[PBEsol] boundary diffusion of Cl in fcc Ag along the Σ11 (113)[1-10] symmetric tilt boundary (remark: the same calculation in r2SCAN missed its lab check): Cl_Ag–V_Ag pair migration barrier along [1-10] = 0.64 eV, Cl_Ag–V_Ag pair migration barrier along [33-2] = 1.02 eV, Cl interstitial(cy) migration barrier along [1-10] = 0.49 eV, Cl interstitial(cy) migration barrier along [33-2] = 0.66 eV